Simulation summary

Al5AuPtLa (space group Imm2); r2SCAN meta-GGA; average volume per atom 18.9 Å³ per atom